{"compound": "Ta2Mn3Ir", "space_group": "R-3m", "method": "DFT (r2SCAN)", "shear modulus G [GPa]": 118, "tensile modulus [GPa]": 289, "lateral contraction ratio ν": 0.23, "theoretical density [g/cm^3]": 13.5, "K [GPa]": 176, "universal elastic anisotropy (AU)": 0.17}
{"compound": "Rh3IrZn2", "space_group": "P4/mmm", "method": "DFT (r2SCAN)", "shear modulus G [GPa]": 89.3, "tensile modulus [GPa]": 236, "lateral contraction ratio ν": 0.32, "theoretical density [g/cm^3]": 12.9, "K [GPa]": 220, "universal elastic anisotropy (AU)": 3.0}
{"compound": "Y3PS6", "space_group": "Cmc21", "method": "DFT (r2SCAN)", "shear modulus G [GPa]": 20.9, "tensile modulus [GPa]": 55.4, "lateral contraction ratio ν": 0.33, "theoretical density [g/cm^3]": 3.42, "K [GPa]": 52.8, "universal elastic anisotropy (AU)": 1.5}
{"compound": "WNi6Al", "space_group": "P4/mmm", "method": "DFT (r2SCAN)", "shear modulus G [GPa]": 104, "tensile modulus [GPa]": 271, "lateral contraction ratio ν": 0.31, "theoretical density [g/cm^3]": 10.3, "K [GPa]": 231, "universal elastic anisotropy (AU)": 0.64}
{"compound": "SrGe2", "space_group": "Pnma", "method": "DFT (r2SCAN)", "shear modulus G [GPa]": 22.2, "tensile modulus [GPa]": 55.4, "lateral contraction ratio ν": 0.25, "theoretical density [g/cm^3]": 4.76, "K [GPa]": 36.1, "universal elastic anisotropy (AU)": 0.39}
{"compound": "Sr2ZrIr4Ge3", "space_group": "P-4m2", "method": "DFT (r2SCAN)", "shear modulus G [GPa]": 56.3, "tensile modulus [GPa]": 147, "lateral contraction ratio ν": 0.31, "theoretical density [g/cm^3]": 10.6, "K [GPa]": 129, "universal elastic anisotropy (AU)": 0.17}
{"compound": "Mn2FeMoO6", "space_group": "P1", "method": "r²SCAN+U", "shear modulus G [GPa]": 62.1, "tensile modulus [GPa]": 165, "lateral contraction ratio ν": 0.33, "theoretical density [g/cm^3]": 5.38, "K [GPa]": 157, "universal elastic anisotropy (AU)": 0.35}
{"compound": "Mn3Pd4Ga", "space_group": "I4/mmm", "method": "DFT (r2SCAN)", "shear modulus G [GPa]": 63.3, "tensile modulus [GPa]": 166, "lateral contraction ratio ν": 0.31, "theoretical density [g/cm^3]": 9.32, "K [GPa]": 145, "universal elastic anisotropy (AU)": 0.90}
{"compound": "ScCoRuAl", "space_group": "F-43m", "method": "DFT (r2SCAN)", "shear modulus G [GPa]": 67.5, "tensile modulus [GPa]": 173, "lateral contraction ratio ν": 0.28, "theoretical density [g/cm^3]": 6.80, "K [GPa]": 131, "universal elastic anisotropy (AU)": 0.07}
{"compound": "RbCrV2O7", "space_group": "P2/c", "method": "r²SCAN+U", "shear modulus G [GPa]": 43.7, "tensile modulus [GPa]": 109, "lateral contraction ratio ν": 0.24, "theoretical density [g/cm^3]": 4.23, "K [GPa]": 57.6, "universal elastic anisotropy (AU)": 2.2}
{"compound": "Sc4PdPtCu2", "space_group": "R-3m", "method": "DFT (r2SCAN)", "shear modulus G [GPa]": 41.0, "tensile modulus [GPa]": 110, "lateral contraction ratio ν": 0.34, "theoretical density [g/cm^3]": 7.27, "K [GPa]": 116, "universal elastic anisotropy (AU)": 0.16}
{"compound": "Fe12As5", "space_group": "R32", "method": "DFT (r2SCAN)", "shear modulus G [GPa]": 45.1, "tensile modulus [GPa]": 120, "lateral contraction ratio ν": 0.34, "theoretical density [g/cm^3]": 7.84, "K [GPa]": 122, "universal elastic anisotropy (AU)": 0.42}
{"compound": "CrF4", "space_group": "C2/c", "method": "r²SCAN+U+rVV10", "shear modulus G [GPa]": 22.5, "tensile modulus [GPa]": 52.5, "lateral contraction ratio ν": 0.17, "theoretical density [g/cm^3]": 3.64, "K [GPa]": 23.5, "universal elastic anisotropy (AU)": 2.3, "experiment": "CrF4 (amorphous): density 2.89 g/cm³"}
{"compound": "Cs6K3AlSb4", "space_group": "P63/mmc", "method": "r²SCAN+rVV10", "shear modulus G [GPa]": 9.0, "tensile modulus [GPa]": 22.7, "lateral contraction ratio ν": 0.26, "theoretical density [g/cm^3]": 3.99, "K [GPa]": 15.9, "universal elastic anisotropy (AU)": 0.06}
{"compound": "Sr3Pd4Al4", "space_group": "Immm", "method": "DFT (r2SCAN)", "shear modulus G [GPa]": 31.3, "tensile modulus [GPa]": 82.3, "lateral contraction ratio ν": 0.32, "theoretical density [g/cm^3]": 5.72, "K [GPa]": 74.2, "universal elastic anisotropy (AU)": 1.0}
{"compound": "Sr2Ag2TeSF2", "space_group": "P4mm", "method": "DFT (r2SCAN)", "shear modulus G [GPa]": 27.4, "tensile modulus [GPa]": 71.1, "lateral contraction ratio ν": 0.29, "theoretical density [g/cm^3]": 5.88, "K [GPa]": 57.2, "universal elastic anisotropy (AU)": 0.42}